DFT results

With HSE03, we obtain for MgRh5 [P-62m] (+1% biaxial strain in the (0001) plane) a V/N of 14.1 Å^3/atom.

With PET-OMat-S+D3(BJ) (machine-learned potential), we obtain for BeCsP [P4/nmm, #129] a frequency of the lowest Γ-point optical mode (negative values denote imaginary frequencies) of 64.43 1/cm, an average lattice thermal conductivity at 300 K of 5.378 W/mK, a κ_L (⊥ c, 300 K) of 7.728 W/mK, a c-axis phonon thermal conductivity κ_ph at T = 300 K of 0.678 W/mK and an average lattice thermal conductivity of the isotopically pure crystal at 300 K of 5.378 W/mK.

Calculations on LuK3Br6 [R3, #146] with r2SCAN yield a formation energy from the elements of -2.15 eV atom⁻¹.

With r2SCAN+SOC, we obtain for SnMoTi2 [Ama2, #40] an electronic DOS in a window of about ±0.2 eV centered on the Fermi energy of 1.246 states/eV per atom.

With HSE06, we obtain for L12 Pd3Pt [Pm-3m, #221] (biaxially strained by -3% in the (001) plane, cell otherwise fixed) (remark: doubtful) a mean magnitude of the group velocity on the Fermi surface of 3.279 10⁵ m/s.

Calculations on TaAl [Immm] with PBEsol yield an electronic DOS in a window of about ±0.2 eV centered on the Fermi energy of 0.684 states/eV per atom, a mean magnitude of the group velocity on the Fermi surface of 4.697 10⁵ m/s, a Drude plasma energy ħω_p averaged over directions of 5.131 eV and an orientationally averaged ρλ figure of merit of 10.35 10⁻¹⁶ Ω m².

Calculations on In3Pd2 [P-3m1, #164] (ε_[0001] = +1.2%, uniaxial) with HSE06 yield a calculated band gap E_g of 0.00 eV.

With PBEsol, we obtain for PtRh4 [I4/m, #87] (constrained to the Rh4Ni lattice) (remark: without LO-TO splitting) an ω_max(Γ) of 254 1/cm.

With LAK, we obtain for MgSrBa2 [F-43m, #216] a formation energy from the elements of 0.05 eV atom⁻¹.

With SCAN, we obtain for Ga2SbSe [P4/mmm, #123] a V/N of 21.8 Å^3/atom.

With rVV10, we obtain for AlGa3AsP3 [Pm, #6] a calculated direct band gap of 1.262 eV.

Calculations on PdMoTi2 [P4/mmm, #123] with EAM (force field) yield a frequency of the lowest Γ-point optical mode (negative values denote imaginary frequencies) of 136.3 1/cm.

With PET-MAD-S 1.6 (machine-learned potential), we obtain for Fr2SbIBr4 [I4mm, #107] a frequency of the lowest Γ-point optical mode (negative values denote imaginary frequencies) of 17.92 1/cm.

Calculations on Al4Zn2Lu2SiGe [Amm2, #38] with HSE06 yield a calculated band gap E_g of 0.00 eV.

Calculations on diiron silicide [P-3m1, #164] with r2SCAN (remark: doubtful) yield an electronic DOS in a window of about ±0.2 eV centered on the Fermi energy of 0.347 states/eV per atom, a near-E_F spin polarization of 61.86 % and a maximum spin magnetic moment on a single atom of 2.801 Bohr magnetons.

Calculations on Tl2Li2STe2Se [C2, #5] with PBEsol (remark: doubtful) yield an average electronic part of the relative permittivity of 9.801 and an orientationally averaged refractive index in the long-wavelength limit of 3.131.

Calculations on MnFrCl3 [P63/mmc, #194] with PBEsol (remark: not the ground state) yield a formation energy from the elements of -1.49 eV atom⁻¹.

Calculations on NiAs-type TiAs [P63/mmc] (at 2 GPa) with r2SCAN yield a bulk resistivity × MFP, basal plane of 17.44 10⁻¹⁶ Ω m² and a bulk resistivity × MFP, c direction of 9.029 10⁻¹⁶ Ω m².

Calculations on CdZn3Se4 [P-43m] with PBEsol yield a V/N of 23.8 Å^3/atom.

With PBEsol, we obtain for CuPtMo6 [Pm-3, #200] a V/N of 14.8 Å^3/atom.

With MACE-MPA-0 (machine-learned potential), we obtain for SnCu2GeP4 [I-4, #82] (remark: without LO-TO splitting) an ω_max(Γ) of 282 1/cm.

With PBEsol, we obtain for CrTa [Pm-3m, #221] a formation energy from the elements of -0.02 eV atom⁻¹.

With LDA, we obtain for Al4NP2As [Pm, #6] (constrained to the Ga4NP2As lattice) a calculated band gap E_g of 0.00 eV.

With LDA, we obtain for Zr3S4Se2 [C2/m, #12] (remark: doubtful: it includes the strain energy of another functional's geometry) a formation energy from the elements of -1.57 eV atom⁻¹.

Calculations on AlNiRuTi [P4mm, #99] with PBEsol yield a V/N of 13.1 Å^3/atom.

With PBEsol, we obtain for Ba2SrCaO4 [P2/m] (+5.4% shear strain between [100] and [010]) a strain-induced change in total energy of 7.041 meV per atom and a shear stress component of 2.344 GPa.

Calculations on SnMgPb2Se4 [P2/m, #10] with r2SCAN yield a V/N of 26.7 Å^3/atom.

Calculations on SnPtPd2 [P4/mmm, #123] with r2SCAN (remark: without LO-TO splitting) yield an ω_max(Γ) of 195 1/cm.

Calculations on InPd3 [Pm-3m, #221] with r2SCAN yield a room-temperature resistivity of 10.3 uOhm cm.

With r2SCAN, we obtain for In2Al2NAsSb2 [Fmm2, #42] a volumetric mass density of 5.232 g/cc, a nearest-neighbor distance averaged over all atoms of 2.272 Å, a cell parameter a of 8.156 Å, a b of 8.355 Å, a unit-cell edge length c of 11.48 Å and a ⟨d_NN⟩ (N site, 4-fold coordination) of 2.090 Å.

With MACE-MPA-0 (machine-learned potential), we obtain for BiSbGeO5 [Cm, #8] a formation energy from the elements of -1.59 eV atom⁻¹.

With r2SCAN+rVV10, we obtain for Ga3InPSb3 [P3m1, #156] (ε_[1-100] = -2%, uniaxial) an electronic DOS in a window of about ±0.2 eV centered on the Fermi energy of 0.068 states/eV per atom, a strain-induced change in total energy of 2.793 meV per atom and a uniaxial stress (tension positive) of -1.601 GPa.